Computed values

compound  symmetry  functional  C11 [GPa]  C12 [GPa]  C44 [GPa]
antiperovskite Mn3AgN  No. 221  r2SCAN  252  73.6  88.8